Formula; Case; Functional; Remark; N_s↑ − N_s↓ in the atom's PAW sphere [electrons]; p-projected spin density integrated over the atomic PAW sphere [electrons]
reduced-density amorphous InGaZnO4 (ρ = 4.75 g cm⁻³); "O atom (neighbours Zn at 1.89 Å (which has 3 O), Zn at 1.96 Å (4 O), In at 2.08 Å (3 O); 4.04 Å from the defect) at an O vacancy (charge +1; the missing O was bonded to 2 In and 1 Zn; nearest metals In at 2.1 Å, Zn at 2.5 Å, In at 2.5 Å, Ga at 3.1 Å and Ga at 3.6 Å)"; LAK on r2SCAN geometries; "a learned potential made the glass; this form is never the stable one in HSE06"; 0.006; 0.062